Simulation summary

At the PET-OMAD-S (machine-learned potential) level, the (110) surface plane of tetragonal ordered W0.5Mo0.5Pt2 (P4/mmm) (7.8 Å thin film) shows a γ_surf of 2.63 J/m2.
According to PBEsol, the (100) surface of Ag3Cu (P4/nmm) (5.7 Å film) has a γ_surf of 1.28 J/m2.